Calculated properties

NdZnSbO (P4/nmm, no. 129), temperature: 600, doping: 20 by a constant relaxation time in r²SCAN with spin-orbit coupling => Seebeck coefficient with 10²⁰ electrons per cm³ at 600 K from the bands alone -93 μV/K, Seebeck coefficient with 10²⁰ holes per cm³ at 600 K from the bands alone 200 μV/K
CdUO4 (Cmmm, no. 65), temperature: 600, doping: 20 by a constant relaxation time in r²SCAN with spin-orbit coupling => Seebeck coefficient with 10²⁰ electrons per cm³ at 600 K from the bands alone -432 μV/K, Seebeck coefficient with 10²⁰ holes per cm³ at 600 K from the bands alone 424 μV/K
SrNdON (P4/mmm), temperature: 600, doping: 20 by a constant relaxation time in r²SCAN => Seebeck coefficient with 10²⁰ electrons per cm³ at 600 K from the bands alone -146 μV/K, Seebeck coefficient with 10²⁰ holes per cm³ at 600 K from the bands alone 214 μV/K
LiH (P63/mmc, no. 194), temperature: 600, doping: 20 by a constant relaxation time in r²SCAN with spin-orbit coupling => Seebeck coefficient with 10²⁰ electrons per cm³ at 600 K from the bands alone -233 μV/K, Seebeck coefficient with 10²⁰ holes per cm³ at 600 K from the bands alone 363 μV/K
GaGeTe (R-3m), temperature: 600, doping: 20 by a constant relaxation time in PBEsol with spin-orbit coupling => Seebeck coefficient with 10²⁰ electrons per cm³ at 600 K from the bands alone -157 μV/K, Seebeck coefficient with 10²⁰ holes per cm³ at 600 K from the bands alone 95 μV/K
RbAuTe (Cmcm), temperature: 600, doping: 20 by a constant relaxation time in r²SCAN with spin-orbit coupling => Seebeck coefficient with 10²⁰ electrons per cm³ at 600 K from the bands alone -139 μV/K, Seebeck coefficient with 10²⁰ holes per cm³ at 600 K from the bands alone 186 μV/K
Li4SrP2 (P63/mmc, no. 194), temperature: 600, bands: hse06, doping: 20 by Boltzmann transport at a constant relaxation time (r²SCAN's bands fitted to HSE06's, with spin-orbit coupling) => Seebeck coefficient with 10²⁰ electrons per cm³ at 600 K from the bands alone -253 μV/K, conductivity mass with 10²⁰ electrons per cm³ at 600 K 0.72 mₑ, complexity factor with 10²⁰ electrons per cm³ at 600 K 3.4, peak power factor with electrons at 600 K for 10 fs 32.1 μW/(cm K²), peak power factor with electrons at 600 K for 10 fs along the best axis 52.4 μW/(cm K²), ratio of the best axis's peak power factor with electrons at 600 K to the worst axis's at that doping 2.4
Ca2PtH4 (I4/mmm, no. 139), temperature: 600, bands: hse06, doping: 20 by Boltzmann transport at a constant relaxation time (r²SCAN's bands fitted to HSE06's, with spin-orbit coupling) => Seebeck coefficient with 10²⁰ electrons per cm³ at 600 K from the bands alone -205 μV/K, conductivity mass with 10²⁰ electrons per cm³ at 600 K 0.19 mₑ, complexity factor with 10²⁰ electrons per cm³ at 600 K 13.7, peak power factor with electrons at 600 K for 10 fs 65.3 μW/(cm K²), peak power factor with electrons at 600 K for 10 fs along the best axis 98.1 μW/(cm K²), ratio of the best axis's peak power factor with electrons at 600 K to the worst axis's at that doping 465.4
NaH (Fm-3m, no. 225), temperature: 600, bands: hse06, doping: 20 by Boltzmann transport at a constant relaxation time (r²SCAN's bands fitted to HSE06's, with spin-orbit coupling) => Seebeck coefficient with 10²⁰ electrons per cm³ at 600 K from the bands alone -244 μV/K, conductivity mass with 10²⁰ electrons per cm³ at 600 K 0.48 mₑ, complexity factor with 10²⁰ electrons per cm³ at 600 K 5.6, peak power factor with electrons at 600 K for 10 fs 46.0 μW/(cm K²), peak power factor with electrons at 600 K for 10 fs along the best axis 46.0 μW/(cm K²), ratio of the best axis's peak power factor with electrons at 600 K to the worst axis's at that doping 1.0
Ba2BiI (R-3m, no. 166), temperature: 600, bands: hse06, doping: 20 by Boltzmann transport at a constant relaxation time (r²SCAN's bands fitted to HSE06's, with spin-orbit coupling) => Seebeck coefficient with 10²⁰ electrons per cm³ at 600 K from the bands alone -192 μV/K, conductivity mass with 10²⁰ electrons per cm³ at 600 K 0.41 mₑ, complexity factor with 10²⁰ electrons per cm³ at 600 K 3.6, peak power factor with electrons at 600 K for 10 fs 27.4 μW/(cm K²), peak power factor with electrons at 600 K for 10 fs along the best axis 28.4 μW/(cm K²), ratio of the best axis's peak power factor with electrons at 600 K to the worst axis's at that doping 1.1
KSbTe2 (R-3m, no. 166), temperature: 600, bands: hse06, doping: 20 by Boltzmann transport at a constant relaxation time (r²SCAN's bands fitted to HSE06's, with spin-orbit coupling) => Seebeck coefficient with 10²⁰ electrons per cm³ at 600 K from the bands alone -88 μV/K, conductivity mass with 10²⁰ electrons per cm³ at 600 K 0.29 mₑ, complexity factor with 10²⁰ electrons per cm³ at 600 K 1.2, peak power factor with electrons at 600 K for 10 fs 8.9 μW/(cm K²), peak power factor with electrons at 600 K for 10 fs along the best axis 13.3 μW/(cm K²), ratio of the best axis's peak power factor with electrons at 600 K to the worst axis's at that doping 50.0
BiTeI (Pnma), temperature: 600, bands: hse06, doping: 20 by Boltzmann transport at a constant relaxation time (r²SCAN's bands fitted to HSE06's, with spin-orbit coupling) => Seebeck coefficient with 10²⁰ electrons per cm³ at 600 K from the bands alone -197 μV/K, conductivity mass with 10²⁰ electrons per cm³ at 600 K 0.79 mₑ, complexity factor with 10²⁰ electrons per cm³ at 600 K 1.4, peak power factor with electrons at 600 K for 10 fs 14.1 μW/(cm K²), peak power factor with electrons at 600 K for 10 fs along the best axis 31.9 μW/(cm K²), ratio of the best axis's peak power factor with electrons at 600 K to the worst axis's at that doping 8.5
stannite-type Cu2ZnSnS4, temperature: 600, doping: 20 by a constant relaxation time in r²SCAN with spin-orbit coupling => Seebeck coefficient with 10²⁰ electrons per cm³ at 600 K from the bands alone -92 μV/K, Seebeck coefficient with 10²⁰ holes per cm³ at 600 K from the bands alone 288 μV/K
As2Te2S (R-3m, no. 166), temperature: 600, doping: 20 by a constant relaxation time in r²SCAN with spin-orbit coupling => Seebeck coefficient with 10²⁰ electrons per cm³ at 600 K from the bands alone -152 μV/K, Seebeck coefficient with 10²⁰ holes per cm³ at 600 K from the bands alone 235 μV/K
Hg5O2 (P-1, no. 2), temperature: 600, doping: 20 by a constant relaxation time in r²SCAN => Seebeck coefficient with 10²⁰ electrons per cm³ at 600 K from the bands alone -75 μV/K, Seebeck coefficient with 10²⁰ holes per cm³ at 600 K from the bands alone 204 μV/K
KNa2Cu3As2 (R-3m, no. 166), temperature: 600, bands: hse06, doping: 20 by Boltzmann transport at a constant relaxation time (r²SCAN's bands fitted to HSE06's, with spin-orbit coupling) => Seebeck coefficient with 10²⁰ electrons per cm³ at 600 K from the bands alone -224 μV/K, conductivity mass with 10²⁰ electrons per cm³ at 600 K 0.33 mₑ, complexity factor with 10²⁰ electrons per cm³ at 600 K 7.5, peak power factor with electrons at 600 K for 10 fs 48.5 μW/(cm K²), peak power factor with electrons at 600 K for 10 fs along the best axis 66.6 μW/(cm K²), ratio of the best axis's peak power factor with electrons at 600 K to the worst axis's at that doping 5.4